{"compound": "CoNi₂Mn", "space_group": "P3m1", "method": "DFT-PBEsol", "magnetic moment [Bohr magnetons per atom]": 0.45}
{"compound": "gamma-Co₂SiO₄", "system": "+1.6% equibiaxial strain in (110)", "method": "DFT-PBEsol", "magnetic moment [Bohr magnetons per atom]": 0.86}